Crystal  Symmetry  Functional  Arithmetic mean of the Voigt and Reuss shear moduli [GPa]  Hill-averaged Young's modulus [GPa]  Elastic constant C11 [GPa]  Elastic constant C12 [GPa]  Elastic constant C13 [GPa]  Elastic constant C33 [GPa]
AlC3HfTa2  R3m, #160  PET-OMat-S (machine-learned potential)  88.99  232.2  423.8  129.0  106.1  288.1